{"formula": "tetragonal LiIn2PSe2", "sg": "I-4m2, No. 119", "xc": "r²SCAN+rVV10", "shear modulus [GPa]": 20, "modulus of elasticity in tension [GPa]": 51}
{"formula": "Cr3BO6", "sg": "Pnma", "xc": "r2SCAN", "shear modulus [GPa]": 123, "modulus of elasticity in tension [GPa]": 310}
{"formula": "rhombohedral Pb3Bi2Po2S4", "sg": "R-3m, No. 166", "xc": "r²SCAN+rVV10", "shear modulus [GPa]": 24, "modulus of elasticity in tension [GPa]": 60}
{"formula": "trigonal Be35IrO36", "sg": "P3m1, No. 156", "xc": "r2SCAN", "shear modulus [GPa]": 151, "modulus of elasticity in tension [GPa]": 368}
{"formula": "tetragonal Sr2Sc2Ge2O", "sg": "I4/mmm, No. 139", "xc": "r2SCAN", "shear modulus [GPa]": 48, "modulus of elasticity in tension [GPa]": 115}
{"formula": "Sr(NO3)2", "sg": "Pa-3", "measured": "shear modulus = 11.5 GPa (293 K, Hill average of single-crystal elastic constants), Young's modulus = 36 GPa (298 K, Hill average of single-crystal elastic constants)", "xc": "r2SCAN", "shear modulus [GPa]": 14, "modulus of elasticity in tension [GPa]": 37}
{"formula": "orthorhombic Cr2Mo3O12", "xc": "r²SCAN+U", "shear modulus [GPa]": 34, "modulus of elasticity in tension [GPa]": 81}
{"formula": "Ru3PdAl4", "sg": "Pmmm", "xc": "r2SCAN", "shear modulus [GPa]": 118, "modulus of elasticity in tension [GPa]": 297}